First-principles data

AlCo2Zr (I4/mmm)
functional: rVV10
net spin moment: 0.25 μB per atom
experimental value: AlCo2Zr (L2_1, Fm-3m): saturation moment per atom = 0.15 μB

Ag3LiS2 (R-3m)
functional: r²SCAN
remark: doubtful: it relaxed to a cell whose proportions differ from the given one's by over 8%
V/N: 24.7 Å3/atom